Computed values

- C7H4Br2O [P21], on the lattice of C7H4Cl2O: HSE06+D3 calculated energy gap 3.43 eV
- Nb4Ga3 [P6/mmm, hexagonal], +0.5% uniaxial strain along [1-100]: r2SCAN meta-GGA near-Fermi-level density of states (DOS, window half-width ≈ 0.2 eV) 0.758 states/eV per atom, strain energy 0.229 meV per atom, uniaxial stress (+ tensile, − compressive) 0.931 GPa